Simulation summary

| Crystal | Symmetry | Functional | Mean distance from Cr to its 12 nearest neighbours [Å] |
|---|---|---|---|
| Ti2W2CrMoCo10 | Imm2 | PBEsol | 2.537 |